Within PBEsol on HSE06 geometries, phosphorus substituting for carbon adjacent to beryllium substituting for silicon in 4H-SiC (4H polytype, charge 0, spin 1/2, on the hexagonal site of Si and the quasi-cubic site of C, about C1 symmetry, nucleus: Be with 3 C at 1.81 to 1.85 Å and 1 P at 2.12 Å, part of the defect, 2.12 Å from the atom with the most spin) is found to have an A_iso(⁹Be) of -5.64 MHz, an axial hyperfine constant (A∥ − a_iso)/2 of the ⁹Be nucleus of -0.71 MHz, a ⁹Be nuclear quadrupolar coupling constant CQ of 1.23 MHz and a spin density integrated over the atom's Voronoi cell of 0.050 electrons.
Beryllium substituting for gallium in wurtzite GaN (P63mc) (charge 0, spin 1/2, about C3v symmetry, nucleus: Be with 3 N at 1.71 Å, part of the defect, 2.65 Å from the atom with the most spin) was studied in PBEsol on HSE06 geometries, where its A_iso(⁹Be) equals -0.16 MHz, its axial hyperfine constant (A∥ − a_iso)/2 of the ⁹Be nucleus equals -0.33 MHz, its ⁹Be nuclear quadrupolar coupling constant CQ equals 1.94 MHz and its spin density integrated over the atom's Voronoi cell equals 0.004 electrons.
Within hybrid DFT (HSE06), Be on Ga's site next to In on Ga's site in β-Ga2O3 (C2/m) (charge 0, spin 1/2, on the Ga site with 4 O at a mean 1.84 Å and the Ga site with 6 O at a mean 2.00 Å, about C1 symmetry, nucleus: Be with 4 O at 1.61 to 1.84 Å, part of the defect, 1.84 Å from the atom with the most spin) is found to have an A_iso(⁹Be) of 2.91 MHz, an axial hyperfine constant (A∥ − a_iso)/2 of the ⁹Be nucleus of -1.19 MHz, a ⁹Be nuclear quadrupolar coupling constant CQ of 1.05 MHz, an EFG asymmetry parameter η of 0.11, a spin density integrated over the atom's Voronoi cell of -0.007 electrons and a site-projected net spin of s character (PAW sphere) of -0.002 electrons.
A substitutional oxygen dopant adjacent to a substitutional beryllium dopant in cubic diamond (C) (charge -1, spin 1/2, about Cs symmetry, nucleus: Be with 1 O at 1.62 Å and 3 C at 1.64 to 1.65 Å, part of the defect, 2.75 Å from the atom with the most spin) was studied in r2SCAN on HSE06 geometries, where its A_iso(⁹Be) equals -0.22 MHz, its axial hyperfine constant (A∥ − a_iso)/2 of the ⁹Be nucleus equals -0.51 MHz, its ⁹Be nuclear quadrupolar coupling constant CQ equals 1.69 MHz and its spin density integrated over the atom's Voronoi cell equals 0.002 electrons.